{"compound": "Mo2Cr3Fe", "space_group": "R-3m", "method": "DFT-PBEsol", "formation energy from the elements [eV atom⁻¹]": 0.04}
{"compound": "C₃₈H₅₂N₂Te₂", "space_group": "P1̄", "method": "r2SCAN+D4", "remark": "doubtful: it includes the strain energy of another functional's geometry", "formation energy from the elements [eV atom⁻¹]": -0.11}
{"compound": "ordered Ta₀.₅Nb₀.₅W", "space_group": "Pmmm", "method": "DFT (r2SCAN)", "formation energy from the elements [eV atom⁻¹]": -0.05}
{"compound": "CuFe3PtNi", "space_group": "Pm", "method": "MACE-MPA-0 (machine-learned potential)", "formation energy from the elements [eV atom⁻¹]": 0.00}